formula  symmetry  method  result
Ta₂MoN₃  P6̄2m, hexagonal  PBEsol  K_0 333 GPa
CaY3Pt8  P3m1  r2SCAN  DOS within ~0.4 eV of E_F 0.583 states/eV per atom
Ru4CuAl5  P4/m  SevenNet-0 (machine-learned potential)  c44 58.37 GPa; polycrystalline Poisson's ratio ν (Hill average) 0.354; polycrystalline longitudinal elastic wave velocity v_l 5.562 km s⁻¹; transverse elastic wave velocity in the polycrystal 2.643 km s⁻¹; Debye temperature Θ_D from the average sound velocity 373.0 K
La2ZrRh4Sb3  P-4m2  r2SCAN  DOS within ~0.4 eV of E_F 0.693 states/eV per atom